Computed values

HSE06 on r2SCAN+rVV10 geometries run on a free-standing (010) film of 6 cation layers cut from polar orthorhombic (Pca21) Hf0.5Zr0.5O2, polar axis c, Hf and Zr in alternate planes, with 3 H2O taken up on each face per 27 Å² cell (remark: not checked against measurements; some molecules are loosely bound and turn easily; sensitive to the arrangement of H; the k-mesh can miss a band edge) finished: depth of the bulk conduction band minimum below the higher of the two surface vacuum levels = 1.50 eV, electron affinity (EA) based on the bulk conduction band edge, on the side where the vacuum level is lower = 1.44 eV